Relaxed structures from a DFT study of these cases:
- S on C's site with added H near the interface of SiO2 on 4H-SiC(11-20)
- S on C's site near the interface of SiO2 on 4H-SiC(11-20)

They can include metastable forms and reference structures, such as a clean host or a free molecule. Learned potentials proposed many of the starting structures, and made any amorphous part.

A periodic cell (C79H5O57SSi106, charge +3), relaxed in r2SCAN:
248
Lattice="10.6618 0 0 0 10.0772 0 0.455 0.5969 26.1351" pbc="T T T"
C 8.107 2.131 0.503
Si 2.826 0.187 0.59
C 2.833 2.099 0.566
C 4.562 7.095 0.632
Si 6.356 7.633 0.637
C 6.428 9.539 0.6
Si 8.138 0.239 0.699
Si 1.029 2.65 0.739
Si 6.336 2.744 0.735
Si 4.579 5.201 0.674
C 10.062 7.235 0.731
C 1.095 9.538 0.723
C 0.945 4.548 0.755
C 6.346 4.615 0.783
Si 9.929 5.362 0.751
Si 1.182 7.664 0.869
Si 5.466 0.172 2.147
Si 9.03 2.743 2.106
Si 0.136 0.186 2.221
C 0.135 2.071 2.245
C 5.474 2.059 2.237
Si 3.708 2.688 2.154
C 3.7 4.574 2.213
C 9.043 4.635 2.243
C 7.288 7.125 2.202
Si 3.742 7.731 2.219
Si 9.06 7.785 2.22
C 3.691 9.634 2.17
C 9.032 9.675 2.216
Si 1.924 5.177 2.257
Si 7.258 5.238 2.272
C 2.004 7.056 2.356
Si 2.827 0.188 3.725
Si 8.147 0.214 3.743
C 2.816 2.079 3.722
C 8.153 2.105 3.702
Si 6.399 7.748 3.742
C 1.053 9.626 3.744
C 6.378 9.633 3.705
Si 1.035 2.698 3.77
Si 6.369 2.702 3.754
C 1.037 4.58 3.798
C 6.37 4.59 3.789
Si 4.596 5.219 3.752
Si 9.928 5.229 3.778
C 4.632 7.117 3.752
C 9.937 7.13 3.764
Si 1.057 7.736 3.807
Si 0.16 0.189 5.291
Si 5.491 0.186 5.263
C 0.154 2.077 5.311
C 5.49 2.078 5.297
Si 3.711 2.704 5.266
Si 9.042 2.714 5.265
C 3.714 4.592 5.298
C 9.043 4.597 5.311
Si 1.939 5.222 5.314
Si 7.266 5.227 5.307
C 1.949 7.116 5.332
C 7.278 7.122 5.29
Si 3.725 7.743 5.281
Si 9.049 7.751 5.293
C 3.717 9.631 5.27
C 9.042 9.641 5.278
Si 2.831 0.19 6.808
Si 8.161 0.193 6.817
C 2.828 2.083 6.817
C 8.158 2.084 6.82
Si 1.05 2.708 6.84
Si 6.382 2.709 6.826
C 6.383 4.595 6.848
Si 4.608 5.225 6.829
Si 9.939 5.229 6.836
C 4.615 7.119 6.821
C 9.941 7.124 6.832
Si 1.055 7.747 6.846
Si 6.389 7.748 6.818
C 1.055 9.635 6.831
C 6.386 9.635 6.808
C 1.052 4.594 6.856
Si 5.502 0.192 8.345
Si 3.718 2.711 8.349
Si 3.722 7.749 8.334
Si 0.166 0.193 8.367
C 0.163 2.085 8.393
C 5.496 2.085 8.378
Si 9.05 2.712 8.358
C 3.723 4.598 8.38
C 9.052 4.597 8.376
Si 1.946 5.227 8.383
Si 7.278 5.23 8.371
C 1.95 7.123 8.388
C 7.277 7.124 8.367
Si 9.053 7.75 8.355
C 3.726 9.636 8.351
C 9.054 9.637 8.356
C 2.825 2.088 9.886
C 8.162 2.087 9.911
Si 1.049 2.713 9.932
Si 6.39 2.712 9.908
C 1.062 4.599 9.932
C 6.392 4.603 9.926
Si 4.616 5.221 9.911
Si 9.947 5.227 9.9
C 4.618 7.12 9.887
C 9.95 7.12 9.89
Si 1.048 7.752 9.905
Si 6.398 7.758 9.89
C 1.064 9.642 9.913
C 6.397 9.64 9.889
Si 2.828 10.284 9.87
Si 8.179 10.271 9.888
Si 3.634 7.816 11.279
Si 3.703 2.681 11.42
Si 9.057 2.716 11.44
C 9.066 4.6 11.445
Si 7.294 5.229 11.447
C 7.316 7.13 11.429
Si 9.101 7.758 11.416
C 9.088 9.642 11.418
C 3.725 9.655 11.418
Si 5.511 10.277 11.41
C 5.49 2.089 11.469
C 10.823 2.096 11.508
C 3.723 4.576 11.46
Si 1.947 5.219 11.47
C 1.936 7.122 11.471
Si 10.856 10.276 11.461
C 2.783 2.048 12.919
C 6.452 9.686 12.925
Si 8.215 10.273 12.942
C 8.152 2.08 12.987
Si 6.405 2.713 12.995
C 1.104 4.626 13.042
C 6.417 4.598 13.022
Si 4.604 4.984 13.04
Si 9.97 5.237 12.966
C 9.964 7.122 12.96
Si 1.055 7.76 13.029
Si 6.618 7.85 12.968
C 1.072 9.629 13.023
Si 2.833 10.251 12.986
Si 1.055 2.729 13.068
S 4.578 7.167 13.125
H 2.889 7.537 14.423
C 9.065 9.571 14.44
C 3.919 9.75 14.394
Si 3.596 2.56 14.468
Si 9.026 2.74 14.463
C 9.059 4.625 14.491
Si 7.316 5.315 14.523
C 7.342 7.189 14.527
Si 9.106 7.718 14.497
Si 10.778 10.217 14.541
Si 5.639 10.3 14.483
C 10.773 2.037 14.617
C 5.43 2.102 14.559
C 3.735 4.47 14.618
Si 1.995 5.283 14.608
C 1.881 7.179 14.661
H 8.577 9.961 15.341
H 2.931 2.068 15.69
O 5.6 2.735 15.834
O 0.98 4.949 15.825
O 9.841 6.934 15.79
Si 3.876 8.689 15.777
O 6.329 9.558 15.797
O 6.398 5.104 15.862
Si 10.053 5.284 15.94
O 0.58 9.452 15.909
O 8.484 2.33 15.967
O 0.367 2.402 16.031
Si 4.997 4.298 16.028
Si 6.526 7.911 16.043
O 4.918 7.511 16.084
Si 1.348 8.072 16.285
O 2.754 8.789 16.849
Si 9.704 2.777 16.985
O 9.604 4.409 17.229
O 4.314 4.569 17.435
O 7.243 7.564 17.431
O 1.011 7.204 17.603
O 9.698 2.039 18.379
Si 4.446 4.253 19.027
Si 7.106 8.124 18.981
O 5.6 8.738 18.977
Si 1.405 7.637 19.142
O 8.389 9.1 19.139
O 3.948 2.758 19.282
O 2.99 7.932 19.285
O 6.009 4.369 19.399
O 0.435 8.902 19.418
O 3.669 10.349 19.539
O 3.557 5.296 19.85
Si 4.199 8.869 19.802
Si 9.294 2.155 19.95
O 7.734 2.504 20.077
Si 9.688 9.29 20.112
Si 3.259 1.649 20.216
O 1.167 6.4 20.154
O 7.222 7.082 20.193
O 1.666 1.898 20.256
O 9.647 0.737 20.601
Si 6.819 3.701 20.638
O 10.176 3.236 20.754
Si 2.378 5.622 20.916
Si 0.976 2.881 21.341
O 7.713 4.835 21.338
O 9.618 8.404 21.439
O 4.494 8.555 21.355
O 1.799 4.254 21.514
Si 7.171 6.318 21.625
O 5.765 3.198 21.728
O 3.703 1.674 21.767
O 3.013 6.499 22.121
O 5.646 6.326 22.168
Si 4.386 7.314 22.39
Si 4.96 2.156 22.637
O 0.977 2.191 22.821
O 8.092 6.936 22.806
Si 8.938 8.309 22.881
O 5.872 0.886 22.984
O 7.94 9.523 23.212
Si 7.16 0.659 23.917
O 8.059 2.012 23.916
O 4.433 7.907 23.891
O 4.506 2.868 24.007
O 10.042 3.759 24.031
O 10.13 8.255 23.985
Si 0.848 3.093 24.153
O 2.203 3.998 24.337
O 7.591 4.557 24.416
Si 8.639 3.297 24.707
Si 3.636 3.668 25.083
Si 3.975 8.367 25.35
Si 10.302 8.973 25.403
O 6.468 10.5 25.4
O 4.321 5.097 25.498
Si 7.782 5.806 25.462
O 7.471 7.435 25.452
O 0.987 9.964 25.537
O 3.875 10.006 25.457
O 9.188 10.14 25.527
O 0.748 2.442 25.643
O 9.391 5.667 25.649
H 6.013 2.891 25.715
O 2.483 7.762 25.686
H 1.924 5.535 26.014

A periodic cell (C79H5O57SSi106, charge +3), relaxed in r2SCAN:
248
Lattice="10.6618 0 0 0 10.0772 0 0.455 0.5969 26.1351" pbc="T T T"
C 8.101 2.123 0.509
Si 2.803 0.173 0.605
C 2.822 2.091 0.574
C 4.551 7.09 0.649
Si 6.341 7.635 0.643
C 6.417 9.529 0.604
Si 8.116 0.225 0.696
Si 6.328 2.735 0.747
Si 4.569 5.2 0.696
C 10.053 7.233 0.735
C 1.089 9.527 0.749
Si 1.018 2.646 0.75
C 0.931 4.542 0.762
C 6.333 4.606 0.798
Si 9.92 5.365 0.76
Si 1.178 7.682 0.869
Si 5.445 0.162 2.14
Si 9.018 2.741 2.109
Si 0.122 0.185 2.203
C 5.459 2.049 2.246
C 0.116 2.068 2.25
Si 3.696 2.68 2.162
C 3.682 4.563 2.226
C 7.268 7.118 2.212
Si 3.716 7.724 2.229
Si 9.043 7.782 2.213
C 3.673 9.627 2.186
C 9.012 9.669 2.218
C 9.024 4.631 2.252
Si 1.91 5.174 2.263
Si 7.246 5.234 2.283
C 1.982 7.043 2.36
Si 2.796 0.178 3.723
Si 8.122 0.206 3.733
C 2.79 2.069 3.73
C 8.13 2.098 3.709
Si 6.374 7.742 3.741
C 6.353 9.625 3.716
Si 1.009 2.691 3.769
Si 6.348 2.692 3.758
C 1.012 4.571 3.805
C 6.345 4.581 3.801
Si 4.574 5.208 3.756
Si 9.906 5.222 3.779
C 4.608 7.108 3.766
C 9.91 7.123 3.774
Si 1.029 7.73 3.796
C 1.024 9.618 3.754
Si 0.126 0.178 5.278
Si 5.459 0.176 5.258
C 0.123 2.067 5.315
C 5.459 2.067 5.307
Si 3.682 2.691 5.264
Si 9.012 2.702 5.263
C 3.682 4.58 5.309
C 9.013 4.587 5.32
Si 1.908 5.211 5.31
Si 7.238 5.216 5.309
C 1.916 7.106 5.336
C 7.246 7.112 5.304
Si 3.692 7.733 5.277
Si 9.015 7.743 5.287
C 3.684 9.62 5.284
C 9.008 9.633 5.29
Si 2.79 0.177 6.804
Si 8.119 0.182 6.81
C 2.791 2.069 6.828
C 8.12 2.073 6.829
Si 1.013 2.693 6.833
Si 6.345 2.693 6.828
Si 4.575 5.208 6.827
Si 9.902 5.215 6.833
C 4.579 7.103 6.833
C 9.903 7.111 6.844
Si 1.014 7.736 6.829
Si 6.35 7.736 6.816
C 1.014 9.622 6.84
C 6.344 9.622 6.827
C 1.016 4.581 6.863
C 6.347 4.581 6.861
Si 3.679 2.69 8.347
Si 3.681 7.731 8.326
Si 9.003 7.737 8.348
C 5.455 2.068 8.394
C 10.781 2.072 8.398
Si 9.005 2.695 8.357
C 3.683 4.578 8.392
C 9.012 4.582 8.386
Si 1.907 5.205 8.374
Si 7.238 5.21 8.372
C 1.911 7.104 8.386
C 7.231 7.107 8.384
C 3.678 9.616 8.374
C 9.003 9.623 8.374
Si 5.456 10.254 8.351
Si 10.776 10.26 8.351
C 2.779 2.063 9.899
C 8.117 2.069 9.925
Si 1.004 2.694 9.922
Si 6.342 2.686 9.921
C 1.022 4.58 9.94
C 6.352 4.58 9.941
Si 4.578 5.186 9.911
Si 9.903 5.202 9.898
C 4.574 7.092 9.906
C 9.9 7.102 9.903
Si 0.986 7.741 9.855
Si 6.354 7.739 9.895
C 1.001 9.626 9.921
C 6.337 9.618 9.923
Si 2.771 10.267 9.871
Si 8.116 10.257 9.891
Si 3.573 7.809 11.243
Si 3.659 2.637 11.424
Si 9.002 2.692 11.448
C 1.886 7.099 11.446
Si 9.029 7.741 11.404
Si 5.457 10.253 11.445
Si 10.766 10.282 11.433
C 5.447 2.058 11.497
C 10.777 2.088 11.513
C 3.683 4.534 11.47
C 9.03 4.578 11.459
Si 1.912 5.181 11.463
Si 7.251 5.189 11.458
C 7.265 7.1 11.454
C 3.667 9.626 11.464
C 9.001 9.623 11.452
Si 0.884 7.807 12.812
C 2.739 2.013 12.942
C 8.111 2.048 13.006
Si 6.358 2.648 13.048
C 6.394 4.539 13.039
Si 4.581 4.855 13.049
Si 9.94 5.204 12.969
C 9.904 7.094 12.989
Si 6.617 7.827 13.003
C 0.981 9.619 13.013
C 6.323 9.648 13.016
Si 2.743 10.231 12.992
Si 8.123 10.249 12.993
Si 1.017 2.717 13.063
C 1.085 4.623 13.056
S 4.593 7.032 13.067
H 2.404 7.619 13.769
Si 3.574 2.502 14.497
Si 8.983 2.736 14.467
C 9.051 4.616 14.496
Si 7.302 5.269 14.527
C 3.752 9.548 14.489
C 9.009 9.55 14.488
Si 10.691 10.259 14.515
C 5.388 2.02 14.598
C 10.727 2.056 14.594
C 3.72 4.403 14.648
Si 1.999 5.226 14.619
C 7.312 7.146 14.557
Si 9.067 7.696 14.56
Si 5.508 10.23 14.636
C 2.105 7.143 14.72
Si 3.821 7.841 15.053
H 8.52 9.933 15.393
H 2.89 1.94 15.678
O 9.809 6.929 15.838
O 5.494 2.646 15.916
O 0.985 5.018 15.853
O 6.442 4.974 15.871
Si 10.039 5.29 15.95
O 6.242 9.446 15.87
O 0.626 9.595 15.885
O 8.458 2.328 15.973
O 0.342 2.428 16
O 4.918 7.208 16.022
O 3.142 9.204 15.99
Si 5.013 4.228 16.069
Si 6.461 7.82 16.098
Si 1.613 8.373 16.109
Si 9.684 2.777 16.986
O 9.601 4.408 17.233
O 1.5 7.532 17.433
O 4.349 4.6 17.457
O 7.198 7.479 17.468
O 9.688 2.022 18.363
Si 4.545 4.297 19.049
Si 7.244 8.119 19
O 8.625 8.961 19.045
Si 1.691 7.797 19.057
O 3.271 8.091 19.131
O 5.849 8.937 19.064
O 3.935 2.858 19.328
O 6.121 4.316 19.361
O 0.631 8.963 19.394
O 3.831 10.461 19.584
Si 4.419 9.002 19.825
O 3.762 5.407 19.887
O 1.396 6.493 19.95
Si 9.332 2.128 19.955
O 7.777 2.456 20.142
Si 9.85 9.256 20.091
O 7.279 7.076 20.204
Si 3.309 1.718 20.265
O 1.708 1.905 20.259
O 9.719 0.703 20.56
O 10.215 3.244 20.701
Si 6.874 3.682 20.662
Si 2.494 5.687 20.857
Si 1.019 2.936 21.307
O 1.835 4.328 21.381
O 7.752 4.832 21.352
O 9.743 8.388 21.424
O 4.591 8.596 21.367
Si 7.217 6.319 21.645
O 5.776 3.223 21.724
O 3.711 1.738 21.821
O 3.047 6.577 22.087
O 5.69 6.349 22.183
Si 4.439 7.354 22.402
Si 4.998 2.184 22.674
O 1.002 2.275 22.788
O 8.158 6.957 22.786
Si 9.004 8.331 22.858
O 5.913 0.907 22.97
O 7.992 9.549 23.139
Si 7.2 0.652 23.915
O 8.082 2.019 23.912
O 4.449 7.927 23.903
O 4.545 2.897 24.035
O 10.041 3.776 24.033
O 10.163 8.272 23.982
Si 0.853 3.125 24.157
O 2.222 4.011 24.326
O 7.586 4.559 24.423
Si 8.643 3.303 24.723
Si 3.639 3.672 25.105
Si 3.97 8.37 25.369
Si 10.312 8.992 25.407
O 6.476 10.477 25.374
O 4.313 5.104 25.516
Si 7.768 5.8 25.483
O 7.449 7.426 25.455
O 0.977 9.966 25.525
O 3.878 10.007 25.473
O 9.153 10.121 25.518
O 0.751 2.454 25.634
H 6.007 2.881 25.729
O 9.377 5.658 25.664
O 2.483 7.754 25.691
H 1.914 5.534 26.025

A periodic cell (C79H5O57SSi106, charge +3), relaxed in r2SCAN:
248
Lattice="10.6618 0 0 0 10.0772 0 0.455 0.5969 26.1351" pbc="T T T"
C 8.108 2.127 0.511
Si 2.809 0.176 0.604
C 2.829 2.094 0.576
Si 6.348 7.638 0.644
C 6.424 9.533 0.604
Si 8.124 0.228 0.695
Si 6.336 2.739 0.748
Si 4.577 5.204 0.696
C 4.558 7.093 0.651
C 10.058 7.236 0.733
C 1.094 9.53 0.747
Si 1.026 2.65 0.752
C 0.938 4.546 0.764
C 6.341 4.61 0.8
Si 9.927 5.369 0.76
Si 1.183 7.685 0.869
Si 5.453 0.165 2.14
Si 9.026 2.745 2.11
Si 0.129 0.189 2.203
C 5.467 2.053 2.248
Si 3.705 2.684 2.162
C 3.689 4.567 2.228
C 7.275 7.122 2.213
Si 3.724 7.728 2.228
Si 9.051 7.787 2.212
C 3.681 9.631 2.186
C 9.019 9.673 2.219
C 0.124 2.072 2.253
C 9.031 4.634 2.254
Si 1.917 5.178 2.263
Si 7.254 5.238 2.283
C 1.989 7.047 2.361
Si 2.805 0.182 3.722
Si 8.132 0.21 3.735
C 2.8 2.073 3.731
C 8.14 2.102 3.712
Si 6.383 7.746 3.741
C 6.363 9.629 3.717
Si 1.018 2.695 3.77
Si 6.359 2.696 3.759
C 1.02 4.576 3.806
C 6.353 4.585 3.803
Si 4.583 5.213 3.755
Si 9.914 5.227 3.78
C 4.616 7.112 3.766
C 9.919 7.128 3.775
Si 1.038 7.735 3.796
C 1.033 9.624 3.755
Si 0.137 0.183 5.28
Si 5.47 0.179 5.259
C 0.134 2.073 5.319
C 5.47 2.071 5.31
Si 3.693 2.694 5.263
Si 9.023 2.706 5.265
C 3.689 4.584 5.309
C 9.021 4.592 5.322
Si 1.916 5.218 5.308
Si 7.247 5.221 5.309
C 1.925 7.112 5.338
C 7.257 7.116 5.305
Si 3.701 7.737 5.275
Si 9.026 7.749 5.289
C 3.695 9.624 5.284
C 9.019 9.638 5.293
Si 2.802 0.179 6.802
Si 8.134 0.186 6.815
C 2.803 2.072 6.827
C 8.136 2.078 6.834
Si 1.025 2.7 6.835
Si 6.36 2.695 6.829
Si 4.585 5.215 6.82
Si 9.908 5.223 6.834
C 4.59 7.107 6.83
C 9.914 7.118 6.849
Si 1.025 7.744 6.833
Si 6.364 7.74 6.818
C 1.025 9.63 6.844
C 6.358 9.626 6.829
C 1.022 4.588 6.862
C 6.355 4.584 6.865
Si 3.696 2.689 8.339
Si 3.692 7.735 8.32
Si 10.792 0.192 8.359
C 5.471 2.071 8.398
C 10.801 2.085 8.406
Si 9.021 2.699 8.363
C 3.682 4.578 8.386
C 9.017 4.587 8.392
Si 1.911 5.224 8.365
Si 7.242 5.217 8.376
C 1.92 7.118 8.392
C 7.247 7.11 8.385
Si 9.02 7.744 8.358
C 3.695 9.619 8.372
C 9.02 9.631 8.378
Si 5.474 10.253 8.354
C 2.803 2.068 9.895
C 8.139 2.075 9.929
Si 1.019 2.698 9.939
Si 6.369 2.684 9.919
C 1.032 4.596 9.935
Si 4.577 5.194 9.875
Si 9.899 5.22 9.901
C 4.587 7.089 9.9
C 9.918 7.114 9.912
Si 6.382 7.736 9.903
Si 0.999 7.766 9.873
C 1.016 9.643 9.927
C 6.359 9.615 9.922
Si 2.786 10.263 9.868
Si 8.141 10.256 9.905
C 6.344 4.583 9.959
Si 3.585 7.824 11.23
Si 3.739 2.521 11.407
Si 1.788 5.322 11.441
Si 9.087 7.748 11.448
C 5.506 2.039 11.5
C 10.795 2.091 11.519
Si 9.022 2.7 11.457
C 3.725 4.508 11.52
C 9.043 4.59 11.465
Si 7.268 5.204 11.469
C 7.302 7.11 11.458
C 1.897 7.158 11.457
C 3.686 9.642 11.461
C 9.023 9.631 11.463
Si 5.491 10.233 11.452
Si 10.794 10.271 11.467
H 2.836 4.039 12
C 2.766 2.033 12.927
C 8.135 2.055 13.015
C 1.093 4.643 13.042
Si 9.941 5.239 12.988
S 4.617 7.046 13.005
C 9.97 7.122 13.015
Si 1.07 7.77 13.049
Si 6.646 7.835 13.005
C 1.003 9.632 13.029
C 6.343 9.653 13.023
Si 2.747 10.241 13.004
Si 8.146 10.254 13.007
Si 1.025 2.725 13.066
Si 6.388 2.651 13.068
C 6.424 4.544 13.051
Si 4.635 4.885 13.113
Si 3.586 2.522 14.497
Si 9.007 2.744 14.477
C 9.062 4.62 14.508
Si 7.322 5.282 14.545
C 3.744 9.59 14.482
C 9.022 9.562 14.501
Si 10.717 10.259 14.532
C 5.397 2.034 14.603
C 10.753 2.065 14.61
Si 1.991 5.303 14.626
C 2.028 7.192 14.602
C 7.319 7.153 14.56
Si 9.084 7.704 14.571
Si 5.499 10.232 14.64
C 3.72 4.433 14.658
Si 3.724 7.839 14.873
H 8.529 9.943 15.405
H 2.88 1.961 15.663
O 0.98 5 15.843
O 5.493 2.665 15.921
O 6.444 4.989 15.879
O 9.794 6.929 15.869
O 4.841 7.213 15.865
O 3.126 9.205 15.915
O 6.22 9.443 15.874
O 0.618 9.57 15.903
O 8.473 2.332 15.977
O 0.357 2.427 16.017
Si 10.043 5.297 15.966
Si 5.013 4.249 16.083
Si 6.38 7.806 16.068
Si 1.61 8.328 16.071
Si 9.697 2.779 16.996
O 9.607 4.408 17.245
O 1.528 7.526 17.426
O 4.345 4.616 17.467
O 7.073 7.45 17.463
O 9.694 2.021 18.37
Si 1.692 7.793 19.044
Si 7.203 8.104 18.984
O 8.613 8.904 19.007
Si 4.535 4.297 19.058
O 5.842 8.972 19.09
O 3.272 8.079 19.153
O 3.936 2.85 19.321
O 6.112 4.322 19.367
O 0.617 8.949 19.38
O 3.796 10.455 19.599
Si 4.407 9.007 19.84
O 3.746 5.39 19.908
O 1.386 6.491 19.943
Si 9.316 2.11 19.956
O 7.762 2.454 20.131
Si 9.827 9.223 20.061
O 7.24 7.068 20.198
Si 3.297 1.724 20.268
O 1.697 1.92 20.262
O 9.677 0.669 20.536
O 10.189 3.215 20.729
Si 6.87 3.684 20.661
Si 2.472 5.69 20.863
Si 1.003 2.936 21.319
O 1.798 4.34 21.397
O 7.748 4.835 21.352
O 9.722 8.369 21.407
O 4.586 8.599 21.383
Si 7.198 6.319 21.641
O 5.779 3.224 21.729
O 3.704 1.753 21.824
O 3.03 6.581 22.092
O 5.672 6.337 22.186
Si 4.428 7.349 22.405
Si 4.997 2.188 22.674
O 1.005 2.268 22.799
O 8.135 6.964 22.784
Si 8.995 8.33 22.847
O 5.908 0.907 22.973
O 7.994 9.556 23.137
Si 7.199 0.654 23.913
O 8.081 2.022 23.914
O 4.45 7.919 23.908
O 4.551 2.899 24.04
O 10.046 3.776 24.037
O 10.157 8.274 23.973
Si 0.857 3.124 24.162
O 2.225 4.012 24.332
O 7.591 4.562 24.425
Si 8.646 3.305 24.723
Si 3.644 3.675 25.107
Si 3.975 8.37 25.369
Si 10.316 8.993 25.399
O 6.48 10.479 25.376
O 4.318 5.106 25.519
Si 7.774 5.804 25.482
O 7.457 7.43 25.458
O 0.983 9.965 25.522
O 3.883 10.008 25.474
O 9.161 10.124 25.518
O 0.755 2.455 25.64
H 6.013 2.883 25.731
O 9.383 5.661 25.665
O 2.489 7.755 25.695
H 1.92 5.537 26.027

A periodic cell (C79H5O57SSi106, charge +2, net moment 1 μB), relaxed in r2SCAN:
248
Lattice="10.6618 0 0 0 10.0772 0 0.455 0.5969 26.1351" pbc="T T T"
C 8.107 2.127 0.504
Si 2.833 0.196 0.591
C 2.837 2.102 0.567
C 4.561 7.095 0.629
Si 6.356 7.637 0.641
C 6.433 9.533 0.609
Si 8.132 0.236 0.701
Si 1.032 2.647 0.743
Si 6.336 2.743 0.74
Si 4.581 5.202 0.679
C 10.057 7.229 0.73
C 1.094 9.538 0.71
C 0.945 4.545 0.757
C 6.348 4.615 0.787
Si 9.926 5.352 0.758
Si 1.175 7.646 0.874
Si 5.47 0.168 2.147
Si 9.029 2.737 2.109
Si 0.131 0.179 2.238
C 0.139 2.061 2.245
C 5.477 2.055 2.239
Si 3.713 2.688 2.161
C 3.702 4.574 2.214
C 9.044 4.628 2.247
C 7.285 7.119 2.203
Si 3.743 7.73 2.219
Si 9.054 7.779 2.226
C 3.689 9.633 2.167
C 9.033 9.668 2.216
Si 1.926 5.172 2.262
Si 7.259 5.234 2.279
C 2.003 7.055 2.356
Si 2.829 0.185 3.725
Si 8.147 0.211 3.749
C 2.818 2.076 3.721
C 8.156 2.1 3.704
C 4.632 7.114 3.747
Si 6.4 7.744 3.745
C 1.053 9.62 3.747
C 6.378 9.629 3.708
Si 1.038 2.693 3.776
Si 6.371 2.698 3.76
C 1.039 4.576 3.797
C 6.371 4.586 3.792
Si 4.599 5.215 3.755
Si 9.929 5.222 3.784
C 9.938 7.125 3.764
Si 1.056 7.73 3.813
Si 0.16 0.185 5.298
Si 5.493 0.183 5.267
C 0.156 2.073 5.311
C 5.493 2.074 5.3
Si 3.714 2.7 5.27
Si 9.043 2.709 5.272
C 3.716 4.588 5.297
C 9.045 4.593 5.314
Si 1.942 5.216 5.319
Si 7.268 5.222 5.313
C 1.95 7.112 5.332
C 7.28 7.118 5.29
Si 3.727 7.739 5.279
Si 9.05 7.746 5.299
C 3.718 9.627 5.265
C 9.043 9.637 5.281
Si 2.833 0.185 6.807
Si 8.161 0.189 6.824
C 2.83 2.079 6.815
C 8.161 2.081 6.823
Si 1.052 2.703 6.846
Si 6.384 2.703 6.835
Si 4.612 5.22 6.83
Si 9.942 5.223 6.842
C 4.619 7.113 6.81
C 9.945 7.12 6.834
Si 6.392 7.743 6.822
C 1.056 9.631 6.832
C 6.387 9.63 6.811
C 1.056 4.59 6.857
C 6.386 4.591 6.851
Si 1.059 7.742 6.852
Si 3.729 7.742 8.326
C 3.727 9.629 8.341
C 0.165 2.081 8.395
C 5.5 2.08 8.382
Si 3.722 2.704 8.351
Si 9.052 2.707 8.368
C 3.728 4.591 8.377
C 9.057 4.593 8.38
Si 1.951 5.222 8.388
Si 7.283 5.224 8.378
C 1.955 7.119 8.388
C 7.283 7.119 8.365
Si 9.058 7.745 8.364
C 9.054 9.633 8.36
Si 0.166 10.267 8.374
Si 5.503 10.263 8.353
C 2.827 2.075 9.879
C 8.168 2.083 9.917
Si 1.054 2.708 9.938
Si 6.392 2.704 9.922
C 1.07 4.594 9.934
C 6.401 4.597 9.929
Si 4.624 5.212 9.911
Si 9.955 5.222 9.909
C 4.629 7.114 9.866
C 9.959 7.116 9.894
Si 1.053 7.747 9.914
Si 6.411 7.751 9.896
C 1.06 9.638 9.916
C 6.397 9.634 9.897
Si 2.828 10.273 9.862
Si 8.178 10.266 9.9
Si 3.637 7.805 11.252
Si 3.707 2.668 11.412
C 3.729 4.55 11.446
C 7.34 7.123 11.429
Si 9.127 7.753 11.437
C 9.082 9.638 11.428
C 3.713 9.651 11.402
Si 5.508 10.271 11.427
C 5.497 2.08 11.475
C 10.832 2.098 11.514
Si 9.063 2.711 11.453
C 9.081 4.598 11.453
Si 1.96 5.218 11.476
Si 7.305 5.219 11.458
C 1.945 7.12 11.469
Si 10.849 10.273 11.474
C 2.788 2.058 12.913
C 8.164 2.065 12.992
Si 6.412 2.685 13.028
C 6.438 4.566 13.022
Si 4.622 4.917 13.03
Si 9.995 5.246 12.976
S 4.607 7.051 13.03
C 10.008 7.128 12.988
Si 6.627 7.835 12.969
C 1.059 9.635 13.027
C 6.424 9.677 12.96
Si 2.802 10.277 12.966
Si 8.197 10.259 12.961
Si 1.068 2.747 13.078
C 1.129 4.646 13.055
Si 1.133 7.763 13.085
H 4.306 8.952 13.535
C 3.9 9.607 14.295
Si 3.616 2.547 14.47
Si 9.037 2.738 14.463
C 9.078 4.621 14.491
Si 7.33 5.304 14.521
C 7.34 7.173 14.522
Si 9.099 7.714 14.512
C 9.058 9.566 14.451
C 10.784 2.04 14.619
C 5.438 2.078 14.572
C 3.751 4.45 14.621
Si 2.04 5.343 14.625
Si 10.77 10.218 14.555
Si 5.576 10.285 14.568
C 2.018 7.233 14.704
H 8.554 9.944 15.349
Si 3.523 8.195 15.377
H 2.94 1.978 15.652
O 1.003 4.981 15.824
O 9.81 6.931 15.815
O 6.312 9.515 15.817
O 5.562 2.716 15.879
O 6.439 5.061 15.869
Si 10.071 5.292 15.938
O 4.855 7.367 15.857
O 0.555 9.474 15.939
O 8.498 2.335 15.971
O 0.383 2.415 16.029
Si 5.019 4.288 16.029
Si 6.405 7.87 16.008
Si 1.331 8.093 16.318
O 2.807 8.703 16.729
Si 9.721 2.785 16.979
O 9.63 4.414 17.233
O 4.317 4.598 17.427
O 7.098 7.504 17.419
O 0.942 7.247 17.642
O 9.712 2.048 18.378
Si 7.069 8.109 18.946
Si 4.416 4.285 19.015
O 5.598 8.787 19.015
O 8.395 9.043 19.072
Si 1.384 7.68 19.155
O 3.933 2.786 19.285
O 2.973 7.956 19.273
O 5.968 4.422 19.422
O 0.438 8.96 19.457
O 3.635 10.374 19.549
O 3.502 5.309 19.838
Si 4.178 8.896 19.788
Si 9.26 2.164 19.931
O 7.706 2.548 20.024
Si 9.649 9.291 20.087
Si 3.239 1.677 20.213
O 1.139 6.453 20.183
O 7.2 7.091 20.184
O 1.645 1.928 20.255
O 9.549 0.733 20.584
Si 6.799 3.728 20.628
O 10.136 3.224 20.772
Si 2.342 5.646 20.919
Si 0.947 2.897 21.343
O 7.699 4.85 21.34
O 9.576 8.414 21.425
O 4.448 8.572 21.352
O 1.745 4.285 21.519
Si 7.152 6.335 21.614
O 5.772 3.198 21.732
O 3.684 1.707 21.767
O 2.998 6.498 22.131
O 5.626 6.343 22.158
Si 4.364 7.329 22.38
Si 4.952 2.165 22.633
O 0.969 2.198 22.821
O 8.069 6.947 22.805
Si 8.917 8.318 22.873
O 5.855 0.889 22.984
O 7.927 9.531 23.223
Si 7.141 0.667 23.923
O 8.048 2.016 23.914
O 4.42 7.914 23.887
O 4.506 2.876 24.007
O 10.039 3.758 24.04
O 10.119 8.262 23.975
Si 0.847 3.098 24.154
O 2.203 4.002 24.338
O 7.592 4.56 24.42
Si 8.633 3.296 24.712
Si 3.637 3.673 25.085
Si 3.975 8.368 25.35
Si 10.287 8.96 25.402
O 6.46 10.506 25.403
O 4.32 5.101 25.501
Si 7.781 5.806 25.468
O 7.476 7.436 25.457
O 0.988 9.963 25.548
O 3.865 10.007 25.456
O 9.203 10.149 25.528
O 0.755 2.438 25.642
H 6.013 2.901 25.717
O 9.392 5.667 25.652
O 2.476 7.768 25.684
H 1.923 5.529 26.015
